hexagonal BeThGe (P-6m2, No. 187) | r2SCAN meta-GGA | heat of formation: -0.70 eV/atom
γ-SnF2 (P41212) | an independent-particle absorption spectrum (r2SCAN+rVV10, shifted to HSE06's gap) (remark: on HSE06's gap) | Abbe number (νd): 20.7 | linear absorption coefficient at a wavelength of 240 nm: 19.95 per μm
hexagonal Nb3TlS6 (P-62m, No. 189) | r2SCAN, for the best-conducting or the mean polarisation | energy ħω_pl of the lowest plasma resonance (highest-conductivity or mean polarisation): 0.96 eV
tetragonal Nb3Ba2TlO10 (P4/mmm, No. 123) | DD-r2SCANH with spin-orbit coupling | calculated energy band gap: 3.52 eV
cubic tin monosulfide (SnS) (P2_13, No. 198), gap: own, wavelength: 589, thickness: 500 | r2SCAN with independent particles and r2SCAN's gap, at long wavelengths | static refractive index in the independent-particle approximation: 3.03 | static birefringence Δn (IPA): 0.000; vs measured: SnS (orthorhombic): refractive index 3.6 (single crystal, infrared, extrapolated to zero wavelength, excluding lattice and free-carrier parts, infrared reflection)
cubic Sc2HgS4 (Fd-3m, No. 227), temperature: 300 | PET-OMAD, anharmonic (SCPH), on a structure that the potential relaxed and DFT didn't | static frequency of the softest supercell mode at 300 K from SCPH with an MLIP: 37 1/cm | static frequency of the softest cell-doubling mode at 300 K (SCPH, machine-learned potential): 37 1/cm | static SCPH frequency of the lowest zone-center optical mode (when polar) at 300 K using an MLIP: 56 1/cm | SCPH anharmonicity score at 300 K computed with a machine-learned interatomic potential: 0.31 | vibrational free energy at 300 K from SCPH with a machine-learned potential: -11.8 meV per atom | minimum T with no imaginary phonon modes (SCPH + MLIP): 0.0 K
NiAs-type scandium monotelluride | r2SCAN+rVV10, from the optical spectrum | ħω_p (Drude): 3.19 eV
CaBi (P63/mmc) | DFT (PBEsol) | resistivity ρ at 300 K: 21.1 uOhm cm
cubic TlHgPd2 (Fm-3m, No. 225) | r2SCAN meta-GGA | heat of formation: -0.17 eV/atom
rhombohedral barium hexafluorostannate (BaSnF6) (R-3, No. 148) | r2SCAN meta-GGA | magnetization M: 0.00 μB per atom
triclinic Tc4O11F6 (P-1, No. 2) | an independent-particle absorption spectrum (r2SCAN+rVV10, shifted to HSE06's gap) | birefringence at 589 nm: 0.345 | refractive index at a wavelength of 589 nm: 2.36 | calculated offset of the absorption edge above Eg: 0.07 eV
Cs2CuCl7 (I4/mmm) | r2SCAN+rVV10 | magnetization M: 0.00 μB per atom